Formula	Symmetry	System	experiment	Method	Remark	Theoretical band gap E_g [eV]
Hg2Zn2S3Se(010)	Cm, #8	4.0 Å thick film	-	DFT (r2SCAN)	-	2.4
Ca2MgSbBi	Cmc2_1, #36	-	-	N12-SX	-	0.6
lanthanum gold zinc arsenide LaAuZnAs2	P3m1, #156	-	-	hybrid DFT (HSE06)	-	0.0
In2GeSTe2	I4mm	(100) surface, 8.4 Å film	-	HSEsol	-	0.3
Ti2TaGe2	P4/mbm	(100) surface, 6.8 Å film	-	HSE03+SOC	-	0.0
Mg2RuGa intermetallic	P6_3/mmc, #194	-	-	hybrid DFT (HSE06)	-	0.0
Mg4CuIn intermetallic	C2/c, #15	(001) facet, 9.9 Å thick film	-	hybrid DFT (HSE06)	-	0.0
Zr8Ga2BC	P422, #89	-	-	hybrid DFT (HSE06)	-	0.0
sodium indium sulfide Na5InS4	P2_1/m, #11	-	-	HISS	-	3.6
MgAg8Sn2 intermetallic	C2/m, #12	(100) facet, 14.6 Å thick film	-	HSEsol	-	0.0
VHf2NbC4	C2/m	(010) surface, 7.9 Å film	-	DFT (PBEsol)	-	0.0
strontium uranium copper sulfide Sr2UCu2S5	C2/m, #12	-	-	HSE12	-	1.8
platinum telluride PtTe	P4_2/mmc, #131	(101) facet, 13.6 Å thick film	bulk PtTe (orthorhombic): band gap = 0 eV (a metal, no gap)	r²SCAN+SOC	doubtful: the gap is so narrow that the bands may be crossed or inverted	0.1
yttrium zirconium arsenide Y2ZrAs3	I4/mmm, #139	-	-	r²SCAN+SOC	-	0.0
Sc2ZrN3	-	(001) film, about 10 Å thick ({110} on the underlying cubic axes), with Y for the outermost Sc	-	hybrid DFT (HSE06)	-	0.0
In4GeS3(100)	I4/mmm, #139	5.6 Å thick film	-	DFT (r2SCAN)	-	0.0